DFT results

PdCu (Pmmn, No. 59)
functional: LDA
remark: doubtful: the average over energy may be far from the value at the Fermi level itself, and can even change the other way
density of states within about 0.2 eV of the Fermi level: 0.634 states/eV per atom

KCrOsO6 (P312, No. 149)
functional: PBEsol
density of states within about 0.2 eV of the Fermi level: 0.611 states/eV per atom
spin polarisation near the Fermi level: 6.65 %
largest spin moment on one atom: 1.156 μB

Mg2LaSmCu4 (P-6m2, No. 187)
functional: optB88-vdW+U
density of states within about 0.2 eV of the Fermi level: 1.349 states/eV per atom
spin polarisation near the Fermi level: 56.25 %
largest spin moment on one atom: 5.430 μB

Pd2Pt6Ga (Imm2)
functional: PBEsol
density of states within about 0.2 eV of the Fermi level: 0.996 states/eV per atom